sinoite (Si2ON2)
functional: diffusion Monte Carlo on cohesion (with LDA's fixed nodes)
DMC atomization energy per atom: 6.255 eV atom⁻¹

PbFCl-type SrClF
functional: diffusion Monte Carlo on cohesion (with LDA's fixed nodes)
DMC atomization energy per atom: 4.95 eV atom⁻¹

C2H9P2O6N (P-1)
functional: diffusion Monte Carlo on cohesion (with LDA's fixed nodes)
DMC atomization energy per atom: 4.30 eV atom⁻¹

LiSi2N3 (Cmc21)
functional: diffusion Monte Carlo on cohesion (with LDA's fixed nodes)
DMC atomization energy per atom: 5.60 eV atom⁻¹

Ba2OTe (P4/nmm)
functional: diffusion Monte Carlo on cohesion (with LDA's fixed nodes)
DMC atomization energy per atom: 4.51 eV atom⁻¹

MgAs2 (Pna21)
functional: diffusion Monte Carlo on cohesion (with LDA's fixed nodes)
DMC atomization energy per atom: 2.84 eV atom⁻¹

barytocalcite Ba0.5Ca0.5CO3
functional: diffusion Monte Carlo on cohesion (with LDA's fixed nodes)
DMC atomization energy per atom: 6.00 eV atom⁻¹

As2Se5 (Fdd2)
functional: diffusion Monte Carlo on cohesion (with LDA's fixed nodes)
DMC atomization energy per atom: 2.64 eV atom⁻¹

Sr(OH)Cl (P63mc)
functional: diffusion Monte Carlo on cohesion (with LDA's fixed nodes)
DMC atomization energy per atom: 4.41 eV atom⁻¹

SiTe (Cmc21)
functional: diffusion Monte Carlo on cohesion (with LDA's fixed nodes)
DMC atomization energy per atom: 3.64 eV atom⁻¹

CsBaPO4 (P21/m)
functional: diffusion Monte Carlo on cohesion (with LDA's fixed nodes)
DMC atomization energy per atom: 5.30 eV atom⁻¹

hexagonal Li3P
functional: diffusion Monte Carlo on cohesion (with LDA's fixed nodes)
DMC atomization energy per atom: 2.86 eV atom⁻¹

Rb2Na(CO3)F (C2)
functional: diffusion Monte Carlo on cohesion (with LDA's fixed nodes)
DMC atomization energy per atom: 4.60 eV atom⁻¹

BaMgF4 (C2/c)
functional: diffusion Monte Carlo on cohesion (with LDA's fixed nodes)
DMC atomization energy per atom: 5.09 eV atom⁻¹

RbSrCl3 (R-3)
functional: diffusion Monte Carlo on cohesion (with LDA's fixed nodes)
DMC atomization energy per atom: 3.93 eV atom⁻¹

ScBr2Cl (C2/m)
functional: diffusion Monte Carlo on cohesion (with LDA's fixed nodes)
DMC atomization energy per atom: 4.20 eV atom⁻¹

Rb2Sr(SeO4)2 (R-3m)
functional: diffusion Monte Carlo on cohesion (with LDA's fixed nodes)
DMC atomization energy per atom: 4.07 eV atom⁻¹

Sc2(SeO3)3 (P63/m)
functional: diffusion Monte Carlo on cohesion (with LDA's fixed nodes)
DMC atomization energy per atom: 4.82 eV atom⁻¹

Ca2AsI (R-3m)
functional: diffusion Monte Carlo on cohesion (with LDA's fixed nodes)
DMC atomization energy per atom: 3.65 eV atom⁻¹

RbCO2F (Pnma)
functional: diffusion Monte Carlo on cohesion (with LDA's fixed nodes)
DMC atomization energy per atom: 4.91 eV atom⁻¹

BaP3 (C2/m)
functional: diffusion Monte Carlo on cohesion (with LDA's fixed nodes)
DMC atomization energy per atom: 3.85 eV atom⁻¹

beta-TeI
functional: diffusion Monte Carlo on cohesion (with LDA's fixed nodes)
DMC atomization energy per atom: 1.844 eV atom⁻¹

MgTe2O5 (Pbcn)
functional: diffusion Monte Carlo on cohesion (with LDA's fixed nodes)
DMC atomization energy per atom: 3.98 eV atom⁻¹

MgZr(BO3)2 (R-3)
functional: diffusion Monte Carlo on cohesion (with LDA's fixed nodes)
DMC atomization energy per atom: 6.74 eV atom⁻¹